Compound & System & Functional & Remark & E$_{a}$ for diffusion [eV] \\
\hline
single S atom inserted into amorphous Ti$_{37}$Al$_{27}$C$_{36}$ & in one cell, at the highest saddle of the easiest endless path, with nearby atoms Al 2.23, Al 2.33, Al 2.36, Ti 2.39, Ti 2.66 Å away, without zero-point energy & DFT (r2SCAN) & not checked against measurements; the glass itself settled at a site, which makes this unsure; a most stable site has a host atom moved to another place, and a lower one may have been missed; for H in metallic glasses such barriers are mostly above the measured ones; a learned potential made the glass & 2.22 \\